Calculated properties

DFT (r2SCAN) predicts that Na at the Σ3 (111)[1-10] symmetric tilt grain boundary in fcc Cu (one solute atom per 0.66 nm²) (remark: not checked against measurements) has an E_seg^FS (substitutional site in bulk Cu → as-cleaved surface site, negative = bound) of -1.99 eV.
harmonic transition-state theory on RPBE//rev-vdW-DF2 predicts that the reaction AlCpI2* → AlCpI* + I* on Al/Ir-terminated IrAl(110) (remark: an adsorbate's ring lies on the surface, and has nearly left its metal; no saddle was found on the path) has a log₁₀ of the forward rate constant k_f (s⁻¹) at 200 °C of 8.3, a log₁₀ of the forward rate constant k_f (s⁻¹) at 300 °C of 9.3, a log₁₀ of the forward rate constant k_f (s⁻¹) at 400 °C of 10.0 and a log₁₀(k_−1/s⁻¹), reverse step, per site with θ = 1 for each reacting adsorbate, T = 300 °C of 4.8.